First-principles data

Task: estimate the EV93 result for Fe8Ir (space group C2/m).
Answer: computed band gap 0.00 eV

Task: estimate the r2SCAN meta-GGA result for Hf2NiGeSi (space group C2/m).
Answer: computed band gap 0.00 eV

Task: estimate the HSE06 hybrid DFT result for Hf₃P(0 1 0) surface (space group Cmcm, no. 63) (15.4 Å thick film).
Answer: computed band gap 0.00 eV

Q: What does DFT (PBEsol) give for Sc5Ag4Al (space group P4/mmm)?
A: The computed band gap is 0.00 eV.